DFT results

At the HSE06 level, a B_P center in orthorhombic IrZrP (Pnma) (1/8 substitution) shows a DOS within ~0.4 eV of E_F of 0.236 states/eV per atom.